First-principles data

compound & space group & case & functional & remark & result \\
\hline
tetragonal (P42/nmc) Hf$_{0.5}$Zr$_{0.5}$O$_{2}$:Sc,H with Sc at a cation-site fraction of 6.25% and H at an anion-site fraction of 3.12% & - & relaxed lattice parameters and positions (zero stress), one Hf$_{15}$Zr$_{15}$Sc$_{2}$O$_{62}$H$_{2}$ SQS, no configurational averaging & HSE06 on r2SCAN+rVV10 geometries & not checked against measurements & calculated energy band gap (counting any defect levels) 5.4 eV \\
the reaction Al(C2H5)Cl2* → Al(C2H5)Cl* + Cl* on Al/Ru-terminated RuAl(110) & - & - & rev-vdW-DF2 & the saddle is mainly another motion than the bond's breaking & Al–Cl distance in the transition state, breaking bond 2.31 angstrom; ν$_{imag}$ of the transition state (magnitude, slab frozen) 21 cm⁻¹; q$_{Bader}$(ads) at the TS -0.06 e; zero-point energy contribution to the forward activation barrier 0.00 eV \\
Dy2O3 & Ia-3 & Bi on Dy's site, on the 8a site with 6 O neighbours at a mean 2.28 Å & r2SCAN meta-GGA & - & shortest Bi–O bond length, q = +2 2.14 angstrom; bismuth displacement from the lattice site in the +2 charge state 0.01 angstrom \\
hydroxylated m-HfO$_{2}$($\bar{1}$11) with 2.3 terminal and 2.3 bridging OH groups per nm² & - & band of the O-H stretch of hydrogen-bonded OH bonded to two Hf (3 modes per cell) at the reacting site before the step O-H* + TaCl5 → O-TaCl4* + HCl, 1.3 nm² per periodic cell & DFT (PBEsol) & such values missed their lab check in r2SCAN+rVV10 & intensity-weighted centroid of the harmonic frequencies 2681 cm⁻¹ \\
CH$_{3}$ adlayer on the Al-terminated NiAl(100) surface & - & slab cell with a surface area of 1.0 nm² & optB88-vdW//rev-vdW-DF2 & not checked against measurements & average adsorption energy per adsorbate at a coverage of 11.0 nm⁻² (negative if bound) -2.08 eV \\
a bilayer of SnSSe (S-Sn-Se from the bottom) on HfSe2 in AbC AcB stacking & - & sites lettered from the bottom, anions in capitals, strained to a common lattice & DFT-LDA & not checked against measurements; rough, as the gap is nearly or fully closed & calculated energy band gap 0.0 eV \\
reaction Rh(C2H4)2(acac)* → Rh(CH3C(O)CHC(CH2)O)(C2H4)2* + H* on Rh(111) precovered with 5.1 C2H5 per nm² & - & 1.57 nm² cell, acac: acetylacetonate & optB88-vdW//rev-vdW-DF2 & the same calculation in rev-vdW-DF2 missed its lab check on clean surfaces' barriers; the barrier may be too high, as the path starts above the reactants' lowest state; it binds differently on the clean surface & difference in gas-referenced transition-state energy between the covered and clean surfaces (covered − clean) 2.53 eV \\
C-type scandium sesquioxide & - & Re substitutional on Sc, site 8a, first coordination shell 6 × O, average site–O distance 2.12 Å & r2SCAN meta-GGA & - & shortest Re–O bond length, q = +4 1.88 angstrom; rhenium displacement from the lattice site in the +4 charge state 0.00 angstrom; shortest Re–O bond length, q = +3 1.93 angstrom; rhenium displacement from the lattice site in the +3 charge state 0.00 angstrom; shortest Re–O bond length, q = +2 1.96 angstrom; rhenium displacement from the lattice site in the +2 charge state 0.00 angstrom \\
hydrogenated silicon-rich silicon nitride (SRN, a-SiN:H, H atomic fraction 13%) represented by Si$_{52}$N$_{56}$H$_{16}$ & - & one HF molecule, lowest-energy site in one cell, centered 2.06 Å from the nearest atom of the pristine glass, shortest contact H–N 1.54 Å & r2SCAN+rVV10 & not checked against measurements; the glass is a bond-switching model; for the intact gas, which may also react with the glass & E(host + dissolved gas) − E(host) − E(free gas) -0.37 eV; E$_{sol}$(with ZPE) − E$_{sol}$(without ZPE) 0.06 eV \\
clean (100) surface of TiN & - & C atom (in C4H12HfN2; bonded to 3 H and N; C-N 1.44 Å) of the adsorbed product of the step Hf(NMe2)3* → Hf(NMe2)2* + NMe2* (earlier: Hf(NMe2)4 dissociates at its bond to NMe2), coverage 0.86 × 10¹⁴ cm⁻² & r2SCAN ΔSCF on r2SCAN+rVV10 geometries & not checked against measurements; the program warned about the relaxation's electronic state; the product may have lower forms & initial-state part of the C 1s shift (relative to C bonded to 3 H and N in gaseous Hf(NMe2)4, a mean over 8 such atoms, after adding the adsorbate-free surface's work function) -0.20 eV \\
AlGaSb$_{2}$ & P$\bar{4}$m2 & Pt substitutional on Ga, atomically ordered alloy, each species in equilibrium with its pure elemental phase & r2SCAN+rVV10 with HSE06 band edges & a lower state may be missing; not checked against measurements & defect formation energy E^f for a mid-gap Fermi level 1.49 eV; favored charge state for the Fermi level at the gap center 0.00 e \\
a-In–Ga–Zn–O with cation ratio In:Ga:Zn = 3:2:1 & - & In atom (bonded to 5 O; 3.75 Å from the defect) at an O vacancy holding one H (charge +1; as H on metal; the missing O was bonded to 4 In; nearest metals In at 2.0 Å, In at 2.2 Å, In at 2.2 Å, In at 2.3 Å and Ga at 3.3 Å) & LAK on r2SCAN geometries & such values missed their lab check, which had only other elements; a learned potential made the glass & ¹¹⁵In quadrupolar coupling constant C_Q 250 MHz \\
rearranged fluorinated hex-La$_{2}$O$_{3}$(0001) carrying F and 5.0 adsorbed HF per nm² & - & 1.20 nm² slab cell & r2SCAN+rVV10 & a rebuilt layer, which a real surface needn't reach; from a provisional projection & mean O–La back-bond ICOHP on the unmodified surface (bonds that stay intact, surface O later lifted and bonded to 1 added H) -4.11 eV; mean ICOHP of unbroken O–La backbonds after surface modification (lifted surface O bound to 1 added H) -2.69 eV \\
cleavage of Si-O in Si(OH)$_{3}$-OC(O)CH$_{3}$ (cluster model for deposited SiO$_{2}$) by anionic HF$_{2}$⁻, in water & - & 3 additional explicit water molecules, 1 M etchant, associative mechanism & LC-ωPBE-D3(BJ)/SMD//B3LYP-D4 & this method missed its lab check & free energy of activation ΔG$_{act}$ (25 °C, max. rise from reactants or any prior minimum) 35.2 kJ mol⁻¹; common logarithm of the transition-state theory (TST) rate per bond per second in 1 molar etchant at 25 °C 6.6 \\
gallium monoarsenide & - & Sn substitutional on As, charge 0, spin 1/2, about C1 symmetry, nucleus: As with 4 Ga at 2.45 to 2.47 Å, 4.05 Å from the atom with the most spin & DD-PBE0 on HSE06 geometries & probably depends on the cell's size; sensitive to the k-mesh & eQV_zz/h at the ⁷⁵As nucleus 14.8 MHz; local spin population from Voronoi analysis 0.048 electrons \\
non-crystalline In-Ga oxide of metal composition In:Ga = 1:5 & - & Ga atom (bonded to 5 O; 2.57 Å from the defect) at interstitial H (charge -1; as a hydroxyl; nearest metals Ga at 2.6 Å, Ga at 2.6 Å, Ga at 2.8 Å, Ga at 2.8 Å and In at 3.0 Å) & HSE06 on r2SCAN geometries & such values missed their lab check; a learned potential made the glass; the structure isn't a minimum in HSE06; metals trap two of the electrons, and in HSE06 such forms are almost never as stable as charge +1; includes a lasting rearrangement of the glass & ⁷¹Ga quadrupolar coupling constant C_Q 16.3 MHz \\
MgZnO$_{2}$ (Pmc21) with 3.12% of the O sites occupied by H (1.3×10²¹ cm⁻³) & - & ordered alloy, periodic array of neutral dopants, site beside 2 Mg and 2 Zn, at the undoped r2SCAN lattice, site symmetry m, no spin-orbit coupling & HSE06 on r2SCAN geometries & not checked against measurements; another form is close in energy, and other methods may prefer it & E$_{F}$ − E$_{C}$ (undoped host with the same number of electrons in jellium) 1.144 eV \\
a-In–Ga–Zn–O with cation ratio In:Ga:Zn = 2:1:2 & - & In atom (bonded to 5 O at 2.05 to 2.29 Å), defect-free, melt-quenched sample 5 & r2SCAN with semicore states & such values missed their lab check, which had only other elements; a learned potential made the glass & ¹¹⁵In quadrupolar coupling constant C_Q 246 MHz \\
the gas-phase protolysis SiBr4 + CH3CH2OH → SiBr3OCH2CH3 + HBr & - & - & ωB97M-V//ωB97X-D3(BJ) & - & κ$_{Eck}$ at 100 °C for the highest-lying TS 1; κ$_{Eck}$ at 200 °C for the highest-lying TS 1; κ$_{Eck}$ at 300 °C for the highest-lying TS 1; κ$_{Eck}$ at 400 °C for the highest-lying TS 1 \\
theta-aluminum(III) oxide & - & Fe interstitial, at the lowest point of the migration energy curve & r2SCAN meta-GGA & a rival form or path lies close; the supercell may bias an open shell's anisotropy; not checked against measurements & lowest eigenvalue of the elastic dipole tensor in charge state +3, with the Fermi level at the VBM (positive for lattice expansion) 14.1 eV; elastic dipole P$_{mid}$ (intermediate eigenvalue, positive for outward expansion of the crystal), charge +3, E$_{F}$ = VBM 20.7 eV; P$_{max}$(q = +3, E$_{F}$ = E$_{VBM}$), largest eigenvalue of the elastic dipole tensor (positive = expansion) 27.8 eV \\
non-crystalline Ga-Zn oxide of metal composition Ga:Zn = 1:1 & - & Zn atom (bonded to 3 O; to 4 O without the defect; 1.61 Å from the defect) at an O vacancy (charge 0; the missing O was bonded to 1 Ga and 3 Zn; nearest metals Zn at 1.5 Å, Zn at 1.6 Å, Zn at 1.9 Å, Ga at 1.9 Å and Zn at 3.7 Å) & r2SCAN meta-GGA & such values missed their lab check; a learned potential made the glass & ⁶⁷Zn quadrupolar coupling constant C_Q -16.7 MHz; quadrupolar asymmetry parameter η$_{Q}$ 0.35 \\
a-In–Ga–Zn–O with cation ratio In:Ga:Zn = 1:4:1 & - & O atom (bonded to 1 In and 2 Ga; 2.76 Å from the defect) at an O vacancy holding one H (charge +1; as H on metal; the missing O was bonded to 1 In, 2 Ga and 1 Zn; nearest metals Ga at 1.8 Å, In at 2.3 Å, Ga at 2.8 Å, Zn at 2.9 Å and Zn at 3.2 Å) & HSE06 on r2SCAN geometries & such values missed their lab check; a learned potential made the glass & ¹⁷O quadrupolar coupling constant C_Q -3.49 MHz \\
Au$_{2}$Ca & Imma & - & RPBE & not checked against measurements & Sharvin conductance per unit area through the (001) plane 0.481 ×10¹⁵ S/m²; Sharvin conductance per unit area through the (100) plane 0.510 ×10¹⁵ S/m²; Sharvin conductance per unit area through the (010) plane 0.357 ×10¹⁵ S/m²; Sharvin conductance per unit area through the (110) plane 0.499 ×10¹⁵ S/m²; Sharvin conductance per unit area through the (101) plane 0.509 ×10¹⁵ S/m²; Sharvin conductance per unit area through the (011) plane 0.423 ×10¹⁵ S/m² \\
clean CoSi$_{2}$(111) surface with Si–Co–Si trilayer termination & - & Cl atom (in Cl2OW; bonded to W) of reacted WOCl4 (split into Cl2OW (on Co and Si), Cl (on Si) and Cl (on Co and Si)), coverage 0.91 × 10¹⁴ cm⁻² & r2SCAN on r2SCAN+rVV10 geometries & other products may be lower & net Bader charge of the chlorine atom in the ground state -0.52 e; q$_{Bader}$(Cl) with the core hole (hole charge included) 0.03 e; extra electrons in the adsorbate's Bader volumes with the core hole relative to the ground state (overestimate of charge transfer) 0.81 \\